compound	symmetry	system	functional	result
MgScHf	P3m1	-	LDA	density of states within about 0.2 eV of the Fermi level 1.035 states/eV per atom; mean Fermi velocity 1.897 10⁵ m/s
Cr₂MoNb₂Ta	No. 65	-2.4% biaxial strain in the (010) plane	TM	density of states within about 0.2 eV of the Fermi level 0.768 states/eV per atom; energy relative to the unstrained cell 21.88 meV/atom; mean in-plane stress, positive in tension -9.846 GPa